crystal, symmetry, theory, remark, formation energy per atom [eV per atom]
ZrPt3Si2, P6/mmm, AM05, -, -0.70
Sc2SbAs, R-3m, LAK, doubtful: it includes the strain energy of another functional's geometry, -1.14
InGaNBi, P3m1, RPA@r²SCAN, -, 0.17
Zn₇S₄Te₃, "R3m, no. 160", PBEsol, -, -0.57
Ga₂SbTe₂Se₂, "Cm, no. 8", LDA, doubtful: it includes the strain energy of another functional's geometry, -0.19
HfGe, "Pnma, no. 62", r2SCAN, -, -0.69
MgPb3S3Se, R3m, HSE06, -, -0.77
MnVCo₆Al₄, "I4/mmm, no. 139", PBEsol, -, -0.44
CsCu₃SSe, "P3m1, no. 156", PBEsol, -, -0.45
Ba₂SrAu, "Amm2, no. 38", r2SCAN, -, -0.38
In₃GaS₄Te₂, "Cm, no. 8", LDA, -, -0.49
AsPO₄, "Cmcm, no. 63", r2SCAN, -, -1.83
LaSF, P63/mmc, AM05, -, -3.12
Pb₂SnS₂Se, "P3m1, no. 156", PBEsol, -, -0.52
MgScZn₄, "Pmmm, no. 47", PET-OMat-S (machine-learned potential), -, -0.24
CdAgCl3, P-31m, PBEsol, -, -0.85
HgIn2Se4, I-4, LDA, -, -0.42
CdHgZn₂Te₄, "P4̄2m, no. 111", PBEsol, -, -0.32
TaW, "Cmme, no. 67", PET-OMat-S (machine-learned potential), -, -0.05
HfNi₆Ge, "P6̄m2, no. 187", r²SCAN+rVV10, -, -0.27
Hf₃InN, "Cmcm, no. 63", r²SCAN+SOC, doubtful: it includes the strain energy of another functional's geometry, -0.97
Mg₃CdRh₄Ge₂, "Cm, no. 8", PBEsol, -, -0.45
TaIr, "Cmcm, no. 63", PBEsol+SOC, doubtful: it includes the strain energy of another functional's geometry, -0.56
delafossite CuAlO2, R-3m, HSE06, -, -2.19